First-principles data

Task: estimate the r2SCAN + T-matrix and Boltzmann transport result for In on Mg's site in MgO in Fm-3m (charge +1, no free-carrier scattering, 1e20 defects/cm³) (remark: this method missed its lab check on dopants that give free carriers; the defect's scattering is probably a little low).
Answer: lattice thermal conductivity reduction at 300 K 25 % and added lattice thermal resistivity Δ(1/κL) at 300 K 6.1 m K/kW

Q: What does r2SCAN + T-matrix and Boltzmann transport give for Sb on C's site in 4H-SiC in P63mc (4H polytype, hexagonal (h) C site, neutral, 1 unpaired electron, 1e20 defects/cm³, averaged over directions) (remark: this method missed its lab check; leaves out scattering by the defect's spin or reorientation)?
A: The lattice thermal conductivity reduction at 300 K is 66 % and the added lattice thermal resistivity Δ(1/κL) at 300 K is 4.6 m K/kW.

Task: estimate the HSE06 (partly with r2SCAN force constants) + T-matrix and Boltzmann transport result for Ta on Al's site in wurtzite AlN in P63mc (charge +2, no free-carrier scattering, 1e20 defects/cm³, averaged over directions) (remark: the same calculation in r2SCAN missed its lab check on dopants that give free carriers; the defect's scattering is probably a little low).
Answer: lattice thermal conductivity reduction at 300 K 70 % and added lattice thermal resistivity Δ(1/κL) at 300 K 6.8 m K/kW

Q: What does HSE06 (partly with r2SCAN force constants) + T-matrix and Boltzmann transport give for In_B in c-BP (with 1 × 10²⁰ cm⁻³ of charge-neutral defects) (remark: the same calculation in r2SCAN missed its lab check; from a small supercell, whose images affect the defect strongly)?
A: The lattice thermal conductivity reduction at 300 K is 73 % and the added lattice thermal resistivity Δ(1/κL) at 300 K is 5.0 m K/kW.